DFT results

Crystal; Symmetry; Case; lab value; Theory; Remark; Result
Ta₂O₅; Cmmm, orthorhombic; -; -; mBJ; doubtful; hole eff. mass (directional harmonic avg.) 2.801 m_0
Ga₂AlN₃; P3m1, trigonal; at 12 GPa; -; DFT-PBEsol; -; hole eff. mass (directional harmonic avg.) 0.651 m_0
HAlO2; -; sheet; -; revPBE; -; hole eff. mass (directional harmonic avg.) 0.787 m_0
SnSi3O8; C2/m; -; -; revTPSS; -; hole eff. mass (directional harmonic avg.) 1.299 m_0
W3MoO12; I4mm; +1.6% uniaxial strain along [001]; -; DFT-PBEsol; doubtful; hole eff. mass (directional harmonic avg.) 1.630 m_0
ordered W₀.₅Mo₀.₅S₀.₇₅Se₁.₂₅; P3m1, trigonal; -; -; PBE+D3(BJ); -; hole eff. mass (directional harmonic avg.) 1.031 m_0
Y₂InAl₂N₅; R3m, rhombohedral; -; -; DFT-PBE; -; hole eff. mass (directional harmonic avg.) 0.631 m_0
GeC; P3m1; -1.5% biaxial strain in the (0001) plane; -; PBEsol+D3(BJ); -; "hole eff. mass (directional harmonic avg.) 0.458 m_0; ΔE vs. the undeformed cell 8.768 meV atom⁻¹; average in-plane stress (σxx + σyy)/2 (tensile > 0) -8.027 GPa"
Sc₂Al₃BN₆; Cm, monoclinic; -; -; DFT-r2SCAN; doubtful; hole eff. mass (directional harmonic avg.) 3.742 m_0
La₂BiAlO₆; C2/m, monoclinic; -; -; DFT-r2SCAN; -; hole eff. mass (directional harmonic avg.) 1.976 m_0
Rb₂KAlF₆; Fm3̄m, cubic; -; -; DFT-r2SCAN; doubtful; hole eff. mass (directional harmonic avg.) 6.637 m_0
Ba₃Sn₂; P4₃2₁2, tetragonal; uniaxial strain ∥ [001]: -1%; -; DFT (LDA); -; "hole eff. mass (directional harmonic avg.) 0.793 m_0; ΔE vs. the undeformed cell 0.643 meV atom⁻¹; tension-positive uniaxial stress -0.528 GPa"
tetragonal BaTiO₃; P4mm, tetragonal; -; -; DFT-PBEsol; doubtful; hole eff. mass (directional harmonic avg.) 1.214 m_0
ordered W₀.₅Mo₀.₅Te₂; -; 2D sheet, under an in-plane biaxial strain of +0.8%; -; GLLB-SC; -; hole eff. mass (directional harmonic avg.) 0.477 m_0
Mg₃Zn₃S₅Se; P3m1, trigonal; -; -; PBEsol+U; -; hole eff. mass (directional harmonic avg.) 0.450 m_0
YSc2AlN4; I-4m2; -; -; DFT-PBE; -; hole eff. mass (directional harmonic avg.) 0.348 m_0
K₃TaNb₂O₉; Cm, monoclinic; +3% equibiaxial strain in (001); -; DFT-r2SCAN; doubtful; hole eff. mass (directional harmonic avg.) 1.645 m_0
Ge₃Hf₃N₈; P6̄, hexagonal; -; -; rSCAN; -; hole eff. mass (directional harmonic avg.) 1.361 m_0
LaScO₃; P3m1, trigonal; -; -; DFT-PBE; -; hole eff. mass (directional harmonic avg.) 2.005 m_0
NaZnF₃; Pnma, orthorhombic; biaxially strained by +3% in the (001) plane, cell otherwise fixed; -; DFT-PBEsol; doubtful; hole eff. mass (directional harmonic avg.) 1.595 m_0
SnSiO4; P21/c; -; -; DFT-PBEsol; doubtful; hole eff. mass (directional harmonic avg.) 2.039 m_0
LaBiLu₂O₆; P3̄m1, trigonal; -; -; DFT-r2SCAN; -; hole eff. mass (directional harmonic avg.) 1.619 m_0
Hf2TiSiO8; I-4m2; +3.6% shear strain between [110] and [001]; -; DFT-PBE; -; hole eff. mass (directional harmonic avg.) 4.146 m_0
wurtzite SiC; -; -; SiC (phase not stated): hole mass = 1 m_e (mean value); DFT (LDA); -; hole eff. mass (directional harmonic avg.) 0.742 m_0
MgZn₂O₃; P6₃mc, hexagonal; -; -; DFT-PBE; -; hole eff. mass (directional harmonic avg.) 0.657 m_0
AuCuO₄Br₂; -; 2D sheet; -; LDA+U; -; hole eff. mass (directional harmonic avg.) 0.846 m_0
ordered GeS₀.₅Te₀.₅; Cm, monoclinic; -2% equibiaxial strain in (001); -; DFT-PBE; -; "hole eff. mass (directional harmonic avg.) 0.188 m_0; ΔE vs. the undeformed cell 3.696 meV atom⁻¹; average in-plane stress (σxx + σyy)/2 (tensile > 0) -1.232 GPa"
ordered Ba₀.₅Ca₀.₅TiO₃; P4/mmm, tetragonal; uniaxial strain ∥ [110]: +1%; -; rVV10; doubtful; hole eff. mass (directional harmonic avg.) 1.213 m_0
Na4SnS4; P-421c; -; -; DFT-PBE; -; hole eff. mass (directional harmonic avg.) 1.076 m_0
MgCdZn2S4; P3m1; -0.75% uniaxial strain along [11-20]; -; PBE+D3(BJ)+U; -; "hole eff. mass (directional harmonic avg.) 0.607 m_0; ΔE vs. the undeformed cell 0.251 meV atom⁻¹; tension-positive uniaxial stress -0.490 GPa"
RbK₂Mn₂F₇; I4/mmm, tetragonal; +0.5% equibiaxial strain in (001); -; vdW-DF; not the ground state; "hole eff. mass (directional harmonic avg.) 1.289 m_0; highest spin moment of any atom 4.637 Bohr magnetons"
Pb2HfSnO6; I4mm; -; -; SCAN; -; hole eff. mass (directional harmonic avg.) 0.692 m_0